Computed values

[HSE12+SOC] CaAu2Si2 (I4/mmm): DOS within ~0.2 eV of E_F = 0.211 states/eV per atom
[r2SCAN+rVV10] AlNY3 (Pm-3m, #221), Ge_Al, substituted fraction x = 1/7: DOS within ~0.4 eV of E_F = 0.394 states/eV per atom
[r²SCAN] calcite-type titanium borate: max. atomic spin moment m_s = 0.815 μB
[r2SCAN+SOC] Co3FeGa4 (P4/mmm, #123), Al_Ga (next to 4 Co and 4 Fe), doped with 25% aluminum (remark: doubtful): max. abs. orbital moment on a single atom = 0.069 μB
[PBEsol] MoNi2 (I4/mmm, #139): ΔH_f = -0.03 eV per atom
[PET-OMAD-S (machine-learned potential)] C2GaSTi4 (11-20) (P-6m2, #187), slab thickness = 7.8 Å: E_surf = 2.46 J m-2
[r²SCAN] Ag2BaIn4Pd (10-10) (R-3m, #166), slab thickness = 6.7 Å: vacuum work function = 3.70 eV
[r²SCAN] Al3As6Ga2In (Pmm2, #25), neutral As_i, supercell size: 24 atoms: maximum atomic displacement in the host lattice = 1.102 Å
[TASK] Br2K (010) (C2/m, #12), slab thickness = 4.9 Å: EA = 3.65 eV
[PBEsol] Co2CuMnN (P2/m, #10): cell parameter a = 3.683 Å, unit-cell edge length b = 3.682 Å, lattice constant c = 3.721 Å
[PBEsol] MgTiPdIn (P4mm), Cd substituting for In, 1 in 8: substitution energy E_sub = 0.12 eV
[LDA] CuMg4Zn, (100) slab, ≈13 Å thick, Mg → Ca substitution at the outermost Mg sites: vacuum work function = 2.59 eV